Sr4Au4BiSb3 (space group P-43m)
functional: MGGAC
density of states within about 0.4 eV of the Fermi energy: 0.050 states/eV per atom